Simulation summary

When Al2 Ga1 N3 in Cm (keeping the InAl2N3 lattice) is calculated with PBEsol, the mean nearest-neighbour (NN) spacing is 1.970 Å and the mean distance d_avg of the 4 nearest atoms from the Ga site is 2.012 Å.
When cubic perovskite rubidium manganese fluoride is calculated with SevenNet-0 (machine-learned potential), the average volume per atom is 16.1 Å³ per atom.
We ran LDA on Mo1 Ni1 in P4/mmm (+1.6% equibiaxial strain in (001), other strain components zero) and found that its N(E) within ~0.2 eV of E_F is 1.088 states/eV per atom, its ⟨v_F⟩ is 3.823 10⁵ m/s, its strain-induced change in total energy is 12.04 meV atom⁻¹ and its mean biaxial stress (tension positive) is 9.422 GPa.
When InSc2N3 in P-3m1 (on the lattice of YSc2N3) is calculated with HSE06, the calculated E_g^dir is 3.272 eV.